| Formula | System | Method | Remark | Result |
|---|---|---|---|---|
| polar orthorhombic (Pca21) HfO2 with Y on 6.25% of the cation sites and compensating vacancies on 1.56% of the O sites | film orientation (001), +3% biaxial strain, Hf30Y2O63 simulation cell, one quasi-random structure | r2SCAN+rVV10 | - | average biaxial film stress σ_f (compressive negative) 11.2 GPa |
| amorphous multicomponent oxide with In, Ga and Zn cations in a mole ratio of 1:1:2 | Zn atom (bonded to 5 O at 1.92 to 2.33 Å), quenched sample no. 8, free of defects | DFT-r2SCAN | such values missed their lab check; a learned potential made the glass | QCC C_Q for Zn-67 22.9 MHz; EFG tensor asymmetry 0.53 |
| rearranged form of bare monoclinic HfO2(001), then modified (added HCl: 5.7 per nm²) | recoil ejection of HfCl2 from the surface, HfCl2 (bridging ligands included) given a 10.75 eV kick normal to and out of the surface, 5 Hf-O and 1 Cl-Hf bonds to the surface, Hf lying 2.20 Å below the top atom, 1.06 nm² lateral cell, 0 K, one MD run | r2SCAN molecular dynamics | may be off, as the trajectory didn't conserve energy well | off-normal angle of the HfCl2(OH)2 trajectory as it gets clear of the surface 16 degrees; lateral center-of-mass kinetic energy of HfCl2(OH)2 upon detachment from the surface 0.04 eV; internal (rotational + vibrational) kinetic energy of the ejected HfCl2(OH)2 as it comes clear 0.80 eV; slab kinetic energy as HfCl2(OH)2 clears the surface 3.44 eV; Δr_max of the slab atoms as the ejected HfCl2(OH)2 comes clear 2.36 Å |
| Zn2SnO4 (P4122):Ge_Zn 6.25%, 1.5×10²¹ cm⁻³ | neutral dopant in a periodic supercell, site coordinated by 4 O, undoped r2SCAN lattice parameters, site symmetry 2, without SOC | HSE06 on r2SCAN geometries | not checked against measurements; another form is close in energy, and other methods may prefer it | computed gap between occupied and unoccupied bands of the doped supercell at the sampled k-points 1.630 eV |